Simulation summary

Task: estimate the HSE06@PBE result for the NaKSe(110) surface (F-43m) (12.9-Å-thick slab).
Answer: calculated electronic band gap 2.67 eV

Task: estimate the PBE+rVV10L result for the ZrSiC2(11-20) surface (R3m) (9.9-Å-thick slab).
Answer: VBM depth below vacuum 3.69 eV

Task: estimate the RPBE result for a neutral Ga vacancy in AlGa2As3 (I-4m2) (54-atom cell, from the pure elements) (remark: doubtful: it includes the strain energy of another functional's geometry).
Answer: ΔE_f 3.00 eV

Q: What does r2SCAN give for a neutral Si_i center in Ag2SrSi2 (I4/mmm) (supercell of 25 atoms)?
A: The largest atomic shift in the host crystal is 2.160 Å.

Q: What does PBEsol give for a neutral Al_In center in ordered In0.4Ga0.2Al0.4P (Cm) (30-atom cell, μ_i = μ_i(pure element))?
A: The ΔE_f is -0.71 eV.

Task: estimate the PBEsol result for the hexagonal TiZnO3(0001) surface (18.4-Å-thick slab).
Answer: conduction band minimum below the vacuum level 3.32 eV

Q: What does PBE give for Ga3N2As (I-4m2)?
A: The near-Fermi-level density of states (DOS, window half-width ≈ 0.2 eV) is 0.095 states/eV per atom.

Task: estimate the MS2 result for the ordered GaP0.25As0.75(010) surface (Cm) (4.0-Å-thick slab).
Answer: VBM depth below vacuum 5.52 eV

Task: estimate the PBE result for an Al_Ga center (site 3 of 4) in Ga6P5As (R3) (site fraction 1/12).
Answer: ΔE_sub -0.41 eV

Q: What does PET-OMAD-S (machine-learned potential) give for Zn substituting for Pd in PtPdSi (C2/m) (1 in 8) (remark: doubtful)?
A: The ΔE_sub is 1.40 eV.

Q: What does r2SCANh give for In2AlGaO6 (R3)?
A: The calculated electronic band gap is 3.69 eV.

Q: What does PBEsol give for the ordered GaTe0.5Se0.5(11-20) surface (R-3m) (7.9-Å-thick slab) (remark: doubtful)?
A: The near-Fermi-level density of states (DOS, window half-width ≈ 0.2 eV) is 0.457 states/eV per atom.

Q: What does PBE give for Ge7C (P-3m1)?
A: The near-Fermi-level density of states (DOS, window half-width ≈ 0.4 eV) is 0.126 states/eV per atom.

Q: What does r2SCAN give for VNbO4 (Imm2)?
A: The near-Fermi-level density of states (DOS, window half-width ≈ 0.4 eV) is 0.094 states/eV per atom, the spin polarisation of the electronic states near the Fermi level is 83.84 % and the maximum local spin moment is 1.276 Bohr magnetons.

Task: estimate the revPBE result for WTi3O8 (C222) (remark: doubtful).
Answer: near-Fermi-level density of states (DOS, window half-width ≈ 0.4 eV) 0.496 states/eV per atom and spin polarisation of the electronic states near the Fermi level 41.89 %

Q: What does PBEsol give for Cu2S (I4_1/amd)?
A: The near-Fermi-level density of states (DOS, window half-width ≈ 0.4 eV) is 0.090 states/eV per atom.

Q: What does vdW-DF-C09 give for the CuAgS(100) surface (Cmcm) (7.8-Å-thick slab)?
A: The VBM depth below vacuum is 5.59 eV.

Task: estimate the SevenNet-l3i5 (machine-learned potential) result for a neutral In vacancy (next to 8 In and 2 Ni) in KNi2In9 (P6/mmm) (24-atom cell, from the pure elements).
Answer: ΔE_f 0.35 eV

Task: estimate the PBE result for the (010) surface of CrWB2 (Amm2) (6.1 Å film) (remark: doubtful).
Answer: surface energy 3.88 J m⁻²

Q: What does HSE06 give for HfZrGe2O8 (I-4)?
A: The calculated largest energy gap near the Fermi level is 5.913 eV and the calculated HOMO-LUMO gap is 5.913 eV.

Q: What does r2SCAN give for the (100) surface of VWN2 (Imm2) (8.4 Å film)?
A: The mean NN distance is 2.050 Å, the separation of the film's two opposite outermost atomic planes is 6.849 Å and the separation of the closest pair of atoms is 1.964 Å.

Q: What does optB88-vdW give for a Zr_W center (site 2 of 4) in ordered WGe0.75Si1.25 (Cm) (site fraction 1/12) (remark: doubtful: it includes the strain energy of another functional's geometry)?
A: The ΔE_sub is -1.06 eV.

Task: estimate the PBE result for a neutral Vac_Y center in Sc2YInN4 (Pmm2) (supercell of 32 atoms) (remark: doubtful: the moment doesn't fit the electron count, so bands are partly filled on this k-mesh).
Answer: net spin magnetic moment per cell 2.014 Bohr magnetons and maximum local spin moment 0.260 Bohr magnetons

Task: estimate the PBE result for the (100) surface of LaIrSi3 (I4mm) (4.3 Å film).
Answer: mean NN distance 2.543 Å, separation of the film's two opposite outermost atomic planes 2.392 Å and separation of the closest pair of atoms 2.389 Å

Q: What does rev-vdW-DF2 give for the Al2CuIr(110) surface (Cmme) (6.5-Å-thick slab)?
A: The workfunction is 5.06 eV.

Task: estimate the r2SCAN result for TiOsP (P31m).
Answer: near-Fermi-level density of states (DOS, window half-width ≈ 0.4 eV) 0.554 states/eV per atom

Task: estimate the SevenNet-l3i5 (machine-learned potential) result for the (11-20) surface of layered LiCoO2 (R-3m) (4.2 Å film).
Answer: surface energy 1.19 J m⁻²

Q: What does HSE06 give for a neutral Ge vacancy in GeSnO4 (P21/c) (36-atom cell)?
A: The calculated largest energy gap near the Fermi level is 1.021 eV, the calculated HOMO-LUMO gap is 0.982 eV, the net spin magnetic moment per cell is 4 Bohr magnetons and the maximum local spin moment is 0.698 Bohr magnetons.

Q: What does GFN1-xTB (tight binding) give for GaAlIn4N6 (Cm)?
A: The isotropic shear modulus μ (Hill approximation) is 33.69 GPa, the aggregate Young's modulus Y (VRH) is 89.08 GPa and the max. Γ phonon freq. (computed cell) is 484.2 cm⁻¹.

Task: estimate the rVV10 result for TeSe11 (C2).
Answer: formation energy 0.00 eV per atom

Task: estimate the PBE result for a neutral Vac_Sb center in ordered AlAs0.5Sb0.5 (R3m) (supercell of 28 atoms) (remark: doubtful: the moment doesn't fit the electron count, so bands are partly filled on this k-mesh).
Answer: net spin magnetic moment per cell 0.852 Bohr magnetons and maximum local spin moment 0.043 Bohr magnetons

Task: estimate the PBEsol result for a Mn_Mg center in GaNi2Mg (Fm-3m) (site fraction 1/8).
Answer: ΔE_sub 0.18 eV